First-principles data

Formula & Space group & Theory & Remark & Bulk modulus K [GPa] \\
\hline
BaPdS2 & Cmcm & r2SCAN & - & 46 \\
Au₂CuSn & R3m, No. 160 & PBEsol & - & 110 \\
K4Pd2TeSe3 & Cm & PBEsol & - & 28 \\
ordered In₀.₅Al₀.₅Se & P-1, No. 2 & PBEsol & - & 22 \\
Sc4CoSb & C2/c & PBEsol & - & 66 \\
ordered Sc₀.₅In₀.₅N & Pmc2₁, No. 26 & PBEsol & - & 139 \\
ZrPd₂Cu & I4/mmm, No. 139 & PBEsol & - & 180 \\
Ti3Te & Pm-3n & PET-OMat-S (machine-learned potential) & - & 104 \\
MnPt₃Sb₈ & R-3, No. 148 & MACE-MPA-0 (machine-learned potential) & not the ground state & 67 \\
CoAu₃Al₆ & P3m1, No. 156 & PBEsol & - & 128 \\
BaPd₂Ag₄ & I4/mmm, No. 139 & PBEsol & - & 95 \\
LaPt₂Si₂ & Fmmm, No. 69 & PBEsol & - & 142 \\
W₂Fe₃Si & P6₃/mmc, No. 194 & PBEsol & - & 283 \\
Ti4TaFe5 & P4/mmm & EAM (force field) & - & 147 \\
La₂AuZnSi₂ & P-6m2, No. 187 & PET-OMAD-S (machine-learned potential) & - & 84 \\
Fe₃Pd₅ & Cmmm, No. 65 & PET-OMat-S (machine-learned potential) & - & 96 \\
ordered Hf₀.₇₅Ti₀.₂₅RhSi & Pm, No. 6 & r2SCAN & - & 202 \\
In4SnTe5 & I4/mmm & PET-OMAD-S (machine-learned potential) & - & 44 \\
Ta₂NiSi₂ & C2/m, No. 12 & MACE-MPA-0 (machine-learned potential) & - & 237 \\
InGa2BP4 & Amm2 & r2SCAN & - & 88 \\
Ca2AuO2Cl & R-3m & SevenNet-0 (machine-learned potential) & - & 64 \\
IrRh₂Ni₂Al₅ & P4/mmm, No. 123 & PBEsol & - & 203 \\
Co₃ZnGa₂ & P4/mmm, No. 123 & PBEsol & - & 196 \\
Ir₃Rh₃Pt & R-3, No. 148 & PBEsol & - & 333 \\